Computed values

The (01-11) surface of Nd2O3 in P-3m1 was studied in r2SCAN meta-GGA (remark: about 0.5 eV more on a face of like energy; 4f levels left out), where its semilocal ionisation energy equals 5.54 eV and its semilocal electron affinity equals 1.30 eV.
The (011̄2) face of CuInF₆ in #148 was studied in r²SCAN+rVV10, where its semilocal ionisation energy equals 10.56 eV and its semilocal electron affinity equals 8.44 eV.
Within r²SCAN+rVV10, the (0001) face of MgNiO₃ in #163 is found to have a semilocal ionisation energy of 8.09 eV and a semilocal electron affinity of 6.78 eV.
Within r²SCAN+rVV10, the (101) face of BiScO₄ in #13 (remark: about 1.3 eV less on a face of like energy) is found to have a semilocal ionisation energy of 7.09 eV and a semilocal electron affinity of 5.50 eV.